DFT results

| formula | space group | case | method | remark | result |
|---|---|---|---|---|---|
| Cd2HgTe4Zn | Pmm2 | Cd_Zn[0], 32-atom cell, from the pure elements | PET-OMAD-S (machine-learned potential) | - | formation energy 0.02 eV |
| CaMg14Hf | P-6m2 | Li substituting for Mg (next to 2 Ca and 10 Mg), 1 in 28 | DFT (PBEsol) | - | density of states within about 0.4 eV of the Fermi level 0.560 states/eV per atom |
| YAgAl | P-6m2 | (11-20) surface, 6.9 Å film | r2SCAN meta-GGA | doubtful: the cells may differ in a second way, such as a distortion that only some of them made, so their differences needn't come from the stated change | surface energy 1.35 J/m2 |
| PdAl6Ge2 | P31m | neutral Al vacancy (12-fold site), 27-atom cell | HSE06 hybrid DFT | - | density of states within about 0.4 eV of the Fermi level 0.220 states/eV per atom |